Computed values

Substitutional arsenic on the aluminum site (AsAl) in wurtzite aluminum nitride in #186 (charge -1, spin 1/2, about Cs symmetry, nucleus: Al with 4 N at 1.83 to 1.91 Å, 3.42 Å from the atom with the most spin, mean of 2 alike) was studied in PBEsol on HSE06 geometries (remark: this charge is never the stable one; the isotropic part lacks core polarization), where its isotropic ²⁷Al hyperfine coupling a equals -7.51 MHz and its axial ²⁷Al hyperfine coupling b (A∥ = a + 2b) equals 0.49 MHz.
Within PBEsol on HSE06 geometries, interstitial Fe in α-Al2O3 in R-3c (charge +3, spin 1/2, about Ci symmetry, nucleus: Al with 6 O at 1.80 to 1.97 Å and 1 Fe at 2.27 Å, 2.27 Å from the atom with the most spin, mean of 2 alike) (remark: the isotropic part lacks core polarization) is found to have an isotropic ²⁷Al hyperfine coupling a of -4.53 MHz and an axial ²⁷Al hyperfine coupling b (A∥ = a + 2b) of 1.18 MHz.